Formula  Symmetry  Functional  Remark  Energy of mixing from Mg2SSe and Mg2TeSe in the R-3m structure [meV/atom]
Mg4TeSSe2  P2/m  PBE+D3(BJ)  doubtful: it includes the strain energy of another functional's geometry  38.64
Mg8TeS3Se4  R-3m  HSE06  doubtful: it includes the strain energy of another functional's geometry  31.02